| compound | system | functional | remark | result |
|---|---|---|---|---|
| decomposition of surface-bound CH$_{3}$C to surface-bound CH$_{2}$C and hydrogen adatom on Ir(100) | - | harmonic transition-state theory on rev-vdW-DF2 | this method missed its lab check on barriers | 200 °C forward rate constant, log10(k/s⁻¹) 4.9; 300 °C forward rate constant, log10(k/s⁻¹) 6.2; 400 °C forward rate constant, log10(k/s⁻¹) 7.1; log10 k$_{b}$ (s⁻¹ per site, unit coverages) at 300 °C 6.7 |
| decomposition of surface-bound HCHO to surface-bound CH$_{2}$ and oxygen adatom on Rh(100) | - | harmonic transition-state theory on optB88-vdW//rev-vdW-DF2 | the same calculation in rev-vdW-DF2 missed its lab check on barriers | 200 °C forward rate constant, log10(k/s⁻¹) 3.0; 300 °C forward rate constant, log10(k/s⁻¹) 4.8; 400 °C forward rate constant, log10(k/s⁻¹) 6.1; log10 k$_{b}$ (s⁻¹ per site, unit coverages) at 300 °C 3.6; log10 of the reactive sticking coefficient at 300 °C -0.4 |
| H$_{2}$O* + F* → HF* + OH* on Al/Cu-terminated η2-CuAl(001) (b < c < a setting) | - | harmonic transition-state theory on rev-vdW-DF2 | this method missed its lab check on barriers; a lower minimum lies just before the saddle | log10 k$_{fwd}$ (s⁻¹ per site, unit coverages) at 200 °C 2.7; log10 k$_{fwd}$ (s⁻¹ per site, unit coverages) at 300 °C 4.7; log10 k$_{fwd}$ (s⁻¹ per site, unit coverages) at 400 °C 6.1 |
| dissociation of adsorbed Al(CH$_{3}$)$_{2}$Cl into adsorbed Al(CH$_{3}$)Cl and CH$_{3}$ on the Al/Ni-terminated NiAl(110) surface bearing 3.2 CH$_{2}$CHCH$_{2}$ per nm² | 0.94 nm² cell | harmonic transition-state theory on optB88-vdW//rev-vdW-DF2 | the same calculation in rev-vdW-DF2 missed its lab check on clean surfaces' barriers; the barrier may be too high, as the path starts above the reactants' lowest state; the saddle has no imaginary mode on a rigid slab; may be too fast, as any rise to the separated fragments isn't counted | 200 °C forward rate constant, log10(k/s⁻¹) 4.7; 300 °C forward rate constant, log10(k/s⁻¹) 6.0; 400 °C forward rate constant, log10(k/s⁻¹) 6.9; log10(s$_{r}$) at 300 °C, with s$_{r}$ the reactive sticking coefficient without blocking by the layer -3.4 |
| the reaction Ru(EtCp)(dmpd)* → Ru(CH3C(CH)CHC(CH2)CH3)(EtCp)* + H* on Ru(10-15) precovered with 1.2 dmpd per nm² | 1.69 nm² cell, dmpd: 2,4-dimethylpentadienyl | harmonic transition-state theory on r²SCAN+rVV10//rev-vdW-DF2 | the same calculation in rev-vdW-DF2 missed its lab check on clean surfaces' barriers; may be too fast, as any rise to the separated fragments isn't counted | 200 °C forward rate constant, log10(k/s⁻¹) 11.8; 300 °C forward rate constant, log10(k/s⁻¹) 12.1; 400 °C forward rate constant, log10(k/s⁻¹) 12.4; log10(s$_{r}$) at 300 °C, with s$_{r}$ the reactive sticking coefficient without blocking by the layer 0.0 |
| the reaction Si2Cl6* → 2 SiCl3* on Si-terminated tetragonal MoSi2(112) precovered with 16.9 Si per nm² | 1.24 nm² cell | harmonic transition-state theory on rev-vdW-DF2 | this method missed its lab check on clean surfaces' barriers; the surface itself rearranges; the layer rearranges into a lower form than its reference; the layer has a lower arrangement that the search missed; counts from the reactant's rearranged layer; a lower path, on which other bonds change too, may exist; DFT didn't follow the whole path; may be too fast, as any rise to the separated fragments isn't counted | 200 °C forward rate constant, log10(k/s⁻¹) 5.2; 300 °C forward rate constant, log10(k/s⁻¹) 6.6; 400 °C forward rate constant, log10(k/s⁻¹) 7.5 |
| MoCl$_{5}$* dissociation to MoCl$_{4}$* + Cl* on Al/Mo(110) with 14.3 Al atoms/nm² | 1.12 nm² cell | harmonic transition-state theory on r²SCAN+rVV10//rev-vdW-DF2 | the same calculation in rev-vdW-DF2 missed its lab check on clean surfaces' barriers; it may split as it lands; may be too fast, as any rise to the separated fragments isn't counted | 200 °C forward rate constant, log10(k/s⁻¹) 12.1; 300 °C forward rate constant, log10(k/s⁻¹) 12.2; 400 °C forward rate constant, log10(k/s⁻¹) 12.3 |
| reaction Ta(N(CH3)2)5(NH3)* → Ta(HN(CH3)2)(N(CH3)2)4(NH2)* on N-terminated ε-TaN(10-11) | - | harmonic transition-state theory on r²SCAN+rVV10//rev-vdW-DF2 | the same calculation in rev-vdW-DF2 missed its lab check on barriers; further bonds break past the saddle | 200 °C forward rate constant, log10(k/s⁻¹) 7.8; 300 °C forward rate constant, log10(k/s⁻¹) 8.2; 400 °C forward rate constant, log10(k/s⁻¹) 8.4; log10 of the reverse rate constant in s⁻¹ at 300 °C -0.4 |
| reaction Ru(dmbd)(CO)3* → Ru(dmbd)(CO)2* + CO* on Al-terminated RuAl(100) precovered with 1.9 CH3CH(CH2)CH3 per nm² | 1.61 nm² cell, dmbd: 2,3-dimethylbutadiene | harmonic transition-state theory on rev-vdW-DF2 | this method missed its lab check on clean surfaces' barriers; the saddle has no imaginary mode on a rigid slab; may be too fast, as any rise to the separated fragments isn't counted | 200 °C forward rate constant, log10(k/s⁻¹) 7.0; 300 °C forward rate constant, log10(k/s⁻¹) 8.0; 400 °C forward rate constant, log10(k/s⁻¹) 8.7 |
| reaction H2* + I* → HI* + H* on Al/Cu-terminated θ-CuAl2(101) | - | harmonic transition-state theory on r²SCAN+rVV10//rev-vdW-DF2 | the same calculation in rev-vdW-DF2 missed its lab check on barriers | log10 k$_{fwd}$ (s⁻¹ per site, unit coverages) at 200 °C -3.1; log10 k$_{fwd}$ (s⁻¹ per site, unit coverages) at 300 °C -0.9; log10 k$_{fwd}$ (s⁻¹ per site, unit coverages) at 400 °C 0.7; log10 k$_{b}$ (s⁻¹ per site, unit coverages) at 300 °C 12.4 |
| reaction Ti(CH3CH(CH3)O)2* + H* → Ti(CH3CH(CH3)O)* + CH3CH(CH3)OH* on Si/Ti-terminated C54-TiSi2(131) (axes a < b < c) | - | harmonic transition-state theory on rev-vdW-DF2 | this method missed its lab check on barriers; no saddle was found on the path | log10 k$_{fwd}$ (s⁻¹ per site, unit coverages) at 200 °C -10.6; log10 k$_{fwd}$ (s⁻¹ per site, unit coverages) at 300 °C -6.3; log10 k$_{fwd}$ (s⁻¹ per site, unit coverages) at 400 °C -3.2; log10 k$_{b}$ (s⁻¹ per site, unit coverages) at 300 °C 9.2 |